Within HSEsol, Sc₂GaInN₄ (space group P4̄2m) (lattice fixed to that of InGaAl₂N₄) is found to have a calculated energy gap of 3.19 eV.
Within DFT-PBE, ZrMg₂O₄ (space group Fd3̄m) is found to have an effective mass of electrons of 0.40 m0.